Simulation summary

DFT (r2SCAN) gives GeOY [#129] an energy of formation of -2.29 eV per atom.